Q: What does WC give for Si-III (remark: doubtful)?
A: The arithmetic mean of the Voigt and Reuss shear moduli is 61.90 GPa, the E_Hill is 151.4 GPa, the Poisson's ratio (Hill) is 0.223, the empirically estimated Vickers hardness is 9.347 GPa, the longitudinal acoustic velocity (polycrystalline average) is 8.197 km/s and the polycrystalline shear wave velocity is 4.897 km/s.
In the lab, Si (Fd-3m) shows a shear modulus of 64 GPa (300 K), a Young's modulus of 163 GPa, a microindentation hardness of 1100 kgf/mm² (293 K, as cast), a longitudinal speed of sound of 8.43 km/s (approximate, anisotropic) and a transverse speed of sound of 5.34 km/s. In the lab, Si (diamond, Fd-3m) shows a Poisson's ratio of 0.22 (single crystal).

Task: estimate the MACE-MPA-0 (machine-learned potential) result for hexagonal InGaO₃.
Answer: arithmetic mean of the Voigt and Reuss shear moduli 70.37 GPa, E_Hill 184.2 GPa, elastic tensor component C11 246.1 GPa, elastic tensor component C12 134.4 GPa, elastic tensor component C13 110.6 GPa and elastic tensor component C33 242.7 GPa

Task: estimate the GGA-PBEsol result for Sr₂ZrTiO₆ (space group P4/mmm, tetragonal).
Answer: arithmetic mean of the Voigt and Reuss shear moduli 104.0 GPa, E_Hill 260.1 GPa, elastic tensor component C11 310.1 GPa, elastic tensor component C12 127.4 GPa and elastic tensor component C13 87.69 GPa

Q: What does MACE-MPA-0 (machine-learned potential) give for Hf₄Zr₂CS₅ (space group Cm, monoclinic) (remark: doubtful: this method may have relaxed the cell to another structure than the given one)?
A: The arithmetic mean of the Voigt and Reuss shear moduli is 58.50 GPa and the E_Hill is 150.2 GPa.